dissociative electron capture by Ir(SiH3) to form Ir + SiH3⁻ in the gas phase; CCSD(T)//ωB97X-D3(BJ) (remark: not checked against measurements); 0 K thermochemical threshold energy 1.71 eV
gas-phase dissociative electron attachment e⁻ + RuCp(allyl)(CO) → Ru(allyl)(CO)⁻ + Cp; PBE0-D3(BJ)//ωB97X-D3(BJ) (remark: not checked against measurements; a ground state's spin is unsure); 0 K thermochemical threshold energy 3.26 eV